Within MEAM (force field), TiNi₂Al₉ (P1̄) is found to have a bulk modulus of 113 GPa. GaAsO₄ (C222₁) was studied in PET-OMAD-S (machine-learned potential), where its bulk modulus equals 17 GPa. Within PET-OMAD-S (machine-learned potential), Mg3CdAs8 (C222) is found to have a bulk modulus of 38 GPa. Within SevenNet-0 (machine-learned potential), MgCdZn₄Te₆ (P3m1) is found to have a bulk modulus of 40 GPa. Within DFT-PBEsol, LiZrPdGa (F4̄3m) is found to have a bulk modulus of 126 GPa. ordered Cr₄Al₀.₅In₀.₅ (P1̄) was studied in MACE-MPA-0 (machine-learned potential) (remark: not the ground state), where its bulk modulus equals 160 GPa. Within DFT-PBEsol, Ag₃TaSe₄ (P4̄3m) is found to have a bulk modulus of 26 GPa. MoGeSi (P4/mmm) was studied in vdW-DF2, where its bulk modulus equals 131 GPa. Within DFT-PBEsol, LiMgGaO₃ (Imm2) is found to have a bulk modulus of 148 GPa. Within MACE-MPA-0 (machine-learned potential), PbHg₃S₄ (I4̄2m) is found to have a bulk modulus of 39 GPa. Within PET-OMat-S (machine-learned potential), Y₄PdZn₂Al (R3̄m) is found to have a bulk modulus of 67 GPa. Within DFT (LDA), Ga₂AlBSb₄ (P3m1) is found to have a bulk modulus of 63 GPa. Within optPBE-vdW, MgPtCuGa (F-43m) is found to have a bulk modulus of 114 GPa. Within PET-OMAD-S (machine-learned potential), SnZrCl₆ (R3̄) is found to have a bulk modulus of 14 GPa. SnPb₅S₂Se₄ (C2/m) was studied in DFT-PBEsol, where its bulk modulus equals 56 GPa. Mg3TaIr4 (P4/mmm) was studied in DFT-PBEsol, where its bulk modulus equals 191 GPa. In₂GeS (R3̄m) was studied in PET-OMat-S (machine-learned potential), where its bulk modulus equals 52 GPa. Within DFT-PBEsol, Ca2Mg2PAsI2 (P2/m) is found to have a bulk modulus of 37 GPa. Within DFT-PBEsol, LaPdSb (F4̄3m) is found to have a bulk modulus of 88 GPa. Ru₂PtNi (Cmmm) was studied in MACE-MPA-0 (machine-learned potential), where its bulk modulus equals 280 GPa. Within PET-MAD-S 1.6 (machine-learned potential), ZrPtIn5 (P4/mmm) is found to have a bulk modulus of 78 GPa. ScSeCl (Pmmn) was studied in rVV10, where its bulk modulus equals 32 GPa. Within DFT-PBEsol, Mg₆Ag₂Pd (P3̄m1) is found to have a bulk modulus of 60 GPa. CdHgZn4Se6 (P3m1) was studied in PET-OMat-S+D3(BJ) (machine-learned potential), where its bulk modulus equals 56 GPa. Sr₂MnPbTe₄ (P2/m) was studied in PET-OMat-S (machine-learned potential), where its bulk modulus equals 37 GPa. Within HSE12s, TaRhPt (P6₃/mmc) is found to have a bulk modulus of 283 GPa. RhPdZnAl (P4mm) was studied in hybrid DFT (HSE06), where its bulk modulus equals 176 GPa. RbBe₂F₅ (C2) was studied in PET-MAD-S 1.6+D3(BJ) (machine-learned potential), where its bulk modulus equals 24 GPa. Within MACE-MPA-0 (machine-learned potential), Ba6MgZnSe8 (R32) is found to have a bulk modulus of 35 GPa. Cd₂Y (Fd3̄m) was studied in MACE-MPA-0 (machine-learned potential), where its bulk modulus equals 41 GPa. Within DFT (LDA), Hf₃ZrN (Pm3̄m) is found to have a bulk modulus of 167 GPa. Within SevenNet-0 (machine-learned potential), Ti3Ag2NiGaAl2 (Amm2) (remark: doubtful: it relaxed to a cell whose proportions differ from the given one's by over 8%) is found to have a bulk modulus of 119 GPa.